DFT results

bare (111)-oriented aluminum surface, ordered monolayer of the alkyne C14H26 (R-C≡CH → RCC* + ½ H2, R = dodecyl), 1-molecule cell, 3.63 molecules/nm² | rev-vdW-DF2 (remark: this kind of calculation missed its lab check; such tilts were far too large) | tail-group tilt (from surface normal): 50 °
hydroxylated m-HfO$_2$($\bar{1}$11) (terminal OH: 2.3 per nm², bridging OH: 2.3 per nm²), ordered monolayer of the aminosilane C14H16F17NSi (O-H* + R-SiMe2(NMe2) → O-SiMe2R* + HNMe2, R = 1H,1H,2H,2H-perfluorodecyl), 1-molecule cell, 2.29 molecules/nm² | rev-vdW-DF2 (remark: this kind of calculation missed its lab check; such tilts were far too large) | tail-group tilt (from surface normal): 52 °
hexagonal 4H-SiC(0001) with one OH per top-layer Si, ordered monolayer of the aminosilane C10H16F9NSi (O-H* + R-SiMe2(NMe2) → O-SiMe2R* + HNMe2, R = 1H,1H,2H,2H-perfluorohexyl), 1-molecule cell, 3.05 molecules/nm² | rev-vdW-DF2 (remark: this kind of calculation missed its lab check; on the hexagonally stacked one of this polytype's two terraces; such tilts were far too large) | tail-group tilt (from surface normal): 17 °